Calculated properties

* monoclinic HfNTe (P2/c, no. 13): r²SCAN G-modulus 19 GPa, Young modulus 47 GPa
* Hf6Nb2C7 (Fm-3m): r²SCAN G-modulus 172 GPa, Young modulus 416 GPa
* CaBe2N2 (P4/mbm): r²SCAN G-modulus 53 GPa, Young modulus 139 GPa
* AlB2P3 (Cc): r²SCAN G-modulus 102 GPa, Young modulus 243 GPa
* hexagonal La$_2$Os$_3$Rh (P6$_3$/mmc, no. 194): LDA G-modulus 30 GPa, Young modulus 85 GPa
* TaWSi4 (P4/mmm): r²SCAN G-modulus 184 GPa, Young modulus 429 GPa
* ZnMoN2 (P63mc): r²SCAN G-modulus 112 GPa, Young modulus 294 GPa
* α-GeSe (Pnma): r2SCAN+D4 G-modulus 20 GPa, Young modulus 47 GPa